1. bare Mo(110) slab, reaction Mo(CO)6 → Mo(CO)5* + CO* at a full inhibitor layer of butanal (bound by butanal → C4H7O* + ½ H2; 5.9 per nm²), surface cell area 1.54 nm², p = 10 Pa: transition-state theory on rev-vdW-DF2//r2SCAN+rVV10 (remark: not checked against measurements; from a constrained structure, not a true saddle; with estimated vibrations) log10 of the surface reaction rate constant relative to the adsorbed state, k in s⁻¹, T = 250 °C -38.3
2. bare W(110) slab, reaction HfCp2Me2 → Hf(C5H5)2Me* + Me* (HfCp2Me2 = bis(cyclopentadienyl)dimethylhafnium) at a full inhibitor layer of acetylacetone (enol) (bound by Hacac → C5H7O2* + ½ H2; 2.7 per nm²), surface cell area 1.48 nm², p = 10 Pa: transition-state theory on rev-vdW-DF2//r2SCAN+rVV10 (remark: not checked against measurements; from a constrained structure, not a true saddle; the inhibitors move aside, over an unknown barrier; with estimated vibrations) log10 of the surface reaction rate constant relative to the adsorbed state, k in s⁻¹, T = 250 °C -12.6
3. methyl-functionalized amorphous SiO2 (model of SiOCH) with 2.8 Si-CH3/nm² and 1.4 OH/nm², reaction O-H* + Ru(chd)(CO)3 → O-Ru(CO)3(chd·H)* (Ru(chd)(CO)3 = tricarbonyl(1,3-cyclohexadiene)ruthenium) at a full inhibitor layer of (dimethylamino)trimethylsilane (bound by SiMe3(NMe2) + H* → SiC3H9* + C2H7N; 0.7 per nm²), surface cell area 1.45 nm², p = 10 Pa: transition-state theory on HSE06-D3(BJ)//r2SCAN+rVV10 (remark: not checked against measurements; from a constrained structure, not a true saddle; one patch of a glass that a learned potential made; the slab may have a lower form; with estimated vibrations) log10 of the surface reaction rate constant relative to the adsorbed state, k in s⁻¹, T = 250 °C -28.2
4. a-HfO2 (6.7 OH/nm²), reaction [C2H3O2]* + Hf(NEtMe)4 → NEtMe* + [C2H3O2]Hf(NEtMe)3* (Hf(NEtMe)4 = tetrakis(ethylmethylamido)hafnium) at a full inhibitor layer of acetic acid (bound by AcOH + OH* → C2H3O2* + H2O; 6.7 per nm²), less one molecule per cell,, surface cell area 1.19 nm², p = 10 Pa: transition-state theory on optB88-vdW//r2SCAN+rVV10 (remark: not checked against measurements; an unconfirmed saddle; crowded by its periodic images; one patch of a glass that a learned potential made; with estimated vibrations) log10 of the surface reaction rate constant relative to the adsorbed state, k in s⁻¹, T = 250 °C -5.2
5. amorphous Si3N4 surface with 4.3 NH2 nm⁻² and 4.3 NH nm⁻², reaction [C5H7O2]* + MoCl5 → Cl* + [C5H7O2]MoCl4 at a full inhibitor layer of acetylacetone (enol) (bound by Hacac + NH2* → C5H7O2* + NH3; 3.4 per nm²), less one molecule per cell,, surface cell area 1.16 nm², p = 10 Pa: transition-state theory on HSE06-D3(BJ)//r2SCAN+rVV10 (remark: not checked against measurements; its edge-sharing tetrahedra may be unusually reactive; one patch of a glass that a learned potential made; the slab has a lower form; with estimated vibrations) log10 of the surface reaction rate constant relative to the adsorbed state, k in s⁻¹, T = 400 °C -12.9
6. a-Al2O3 (7.2 OH/nm²), reaction O-H* + Mo(NtBu)2(NMe2)2 → O-Mo(NtBu)2(NMe2)* + HNMe2 (Mo(NtBu)2(NMe2)2 = bis(tert-butylimido)bis(dimethylamido)molybdenum) at a full inhibitor layer of aniline (bound by aniline + OH* → C6H6N* + H2O; 4.5 per nm²), less one molecule per cell,, surface cell area 1.11 nm², p = 10 Pa: transition-state theory on HSE06-D3(BJ)//r2SCAN+rVV10 (remark: not checked against measurements; crowded by its periodic images; from a constrained structure, not a true saddle; one patch of a glass that a learned potential made; the slab has a lower form; with estimated vibrations) log10 of the surface reaction rate constant relative to the adsorbed state, k in s⁻¹, T = 250 °C -53.1
7. bare Ru(0001), reaction [C6H5N]H* + Ta(NMe2)5 → [C6H5N]Ta(NMe2)4* + HNMe2 (Ta(NMe2)5 = pentakis(dimethylamido)tantalum) at a full inhibitor layer of aniline (bound by aniline → C6H6N* + ½ H2; 1.9 per nm²), 1.57 nm² cell, gas at 10 Pa: transition-state theory on optB88-vdW//r2SCAN+rVV10 (remark: not checked against measurements; with estimated vibrations) log10 of the surface reaction rate constant relative to the adsorbed state, k in s⁻¹, T = 250 °C -0.2
8. clean TiN (100) facet, reaction [C5H7O2]* + Ru(EtCp)(dmpd) → dmpd* + [C5H7O2]Ru(EtCp)* (Ru(EtCp)(dmpd) = (2,4-dimethylpentadienyl)(ethylcyclopentadienyl)ruthenium) at a full inhibitor layer of acetylacetone (enol) (bound by Hacac → C5H7O2* + ½ H2; 3.4 per nm²), surface cell area 1.78 nm², p = 10 Pa: transition-state theory on rev-vdW-DF2//r2SCAN+rVV10 (remark: not checked against measurements; from a constrained structure, not a true saddle; its electronic state is in doubt; with estimated vibrations) log10 of the surface reaction rate constant relative to the adsorbed state, k in s⁻¹, T = 250 °C -51.1
9. bare Cu(111) slab, reaction [C4H9S]* + Ru(tmm)(CO)3 → [C4H9S]Ru(tmm)(CO)2* + CO (Ru(tmm)(CO)3 = tricarbonyl(trimethylenemethane)ruthenium) at a full inhibitor layer of butanethiol (bound by BuSH → C4H9S* + ½ H2; 6.1 per nm²), surface cell area 1.48 nm², p = 10 Pa: transition-state theory on optB88-vdW//r2SCAN+rVV10 (remark: not checked against measurements; from a constrained structure, not a true saddle; with estimated vibrations) log10 of the surface reaction rate constant relative to the adsorbed state, k in s⁻¹, T = 250 °C -59.0
10. amorphous Ta2O5 with 4.7 OH per nm², reaction [C6H5N]H* + Ru(EtCp)2 → [C6H5N]Ru(EtCp)* + EtCpH (Ru(EtCp)2 = bis(ethylcyclopentadienyl)ruthenium) at a full inhibitor layer of aniline (bound by aniline + OH* → C6H6N* + H2O; 3.9 per nm²), less one molecule per cell,, 1.27 nm² cell, gas at 10 Pa: transition-state theory on ωB97M-V//r2SCAN+rVV10 (remark: not checked against measurements; crowded by its periodic images; one patch of a glass that a learned potential made; the slab has a lower form; with estimated vibrations) log10 of the surface reaction rate constant relative to the adsorbed state, k in s⁻¹, T = 250 °C -16.6
11. a-TiO2 (4.1 OH/nm²), reaction SiMe2(NMe2)2 → SiMe2(NMe2)* + NMe2* (SiMe2(NMe2)2 = bis(dimethylamino)dimethylsilane), surface cell area 1.46 nm², p = 10 Pa: transition-state theory on ωB97M-V//r2SCAN+rVV10 (remark: r2SCAN+rVV10 missed its lab check on sticking probabilities; a lower path may exist; one patch of a glass that a learned potential made; with estimated vibrations) log10 of the surface reaction rate constant relative to the adsorbed state, k in s⁻¹, T = 250 °C 1.2